Computed values

* the reaction Ru(EtCp)2* → Ru(EtCp)* + (EtCp)* on Ru(0001) precovered with 7.5 O per nm², 1.59 nm² cell: rev-vdW-DF2 (remark: DFT didn't follow the whole path) ruthenium-carbon distance in the activated complex (bond being broken) 2.13 Å, magnitude of the imaginary vibrational wavenumber at the saddle point, slab kept rigid 91 cm⁻¹, Bader charge on the adsorbate in the transition state (net) 0.62 e, ΔE_ZPE‡ for the forward reaction -0.03 eV
* RuCl2(CO)* dissociation to RuCl2* + CO* over the Ru/Si-terminated CsCl-type RuSi(110) slab: rev-vdW-DF2 ruthenium-carbon distance in the activated complex (bond being broken) 2.13 Å, magnitude of the imaginary vibrational wavenumber at the saddle point, slab kept rigid 88 cm⁻¹, Bader charge on the adsorbate in the transition state (net) -1.11 e, ΔE_ZPE‡ for the forward reaction -0.04 eV
* Ru(CH3)F4* → RuF4* + CH3* on Al-terminated RuAl(100): rev-vdW-DF2 (remark: further bonds break past the saddle) ruthenium-carbon distance in the activated complex (bond being broken) 2.61 Å, magnitude of the imaginary vibrational wavenumber at the saddle point, slab kept rigid 491 cm⁻¹, Bader charge on the adsorbate in the transition state (net) -3.06 e, ΔE_ZPE‡ for the forward reaction -0.07 eV